DFT results

Hf4IrAs (space group P4/mcc), (101) surface, 4.2 Å film
functional: r²SCAN
surface energy: 1.79 J/m²

(110) C54 titanium disilicide surface (space group Fddd, no. 70), 8.2 Å thick film
functional: PBEsol
surface energy: 2.47 J/m²

(100) monoclinic Co₂PtNi₈ surface (space group C2/m, no. 12), 12.3 Å thick film
functional: SevenNet-l3i5 (machine-learned potential)
surface energy: 2.62 J/m²

(010) monoclinic IrPtGe₂ surface (space group P2₁/m, no. 11), 7.4 Å thick film
functional: PET-MAD-S 1.6 (machine-learned potential)
surface energy: 1.49 J/m²

(010) orthorhombic TiCo₆Al₅ surface (space group Cmmm, no. 65), 12.0 Å thick film
functional: r²SCAN
surface energy: 2.18 J/m²

InHBr (space group C2/m), (001) surface, 13.4 Å film
functional: PET-OMAD-S (machine-learned potential)
surface energy: 0.11 J/m²

TiPt7 (space group I4/mmm), (100) surface, 3.9 Å film
functional: LDA
remark: doubtful: it includes the strain energy of another functional's geometry
surface energy: 2.78 J/m²

CaRhSb2 (space group P4/nmm), (100) surface, 4.3 Å film
functional: vdW-DF3-opt1
remark: doubtful: it includes the strain energy of another functional's geometry
surface energy: 0.82 J/m²